DFT results

Si(100)-(2×1), with one H on each dimer atom versus methylated amorphous SiO2 (a model of SiOCH), with 2.8 Si-CH3 and 1.4 OH per nm², initial uptake of tricarbonyl(2,3-dimethylbutadiene)ruthenium with no inhibitor, p_precursor = 10 Pa; transition-state theory on r²SCAN+rVV10 (no better than guessing on published processes) (remark: this method missed its lab check on sticking probabilities; first steps on ideal surfaces, not a film's selectivity; one patch of a glass that a learned potential made; the slab may have a lower form; this approach missed its lab check on selectivity; uptake on SiOCH may be too low); log10 relative uptake rate (H-terminated Si vs. SiOCH, 150 °C): -3.9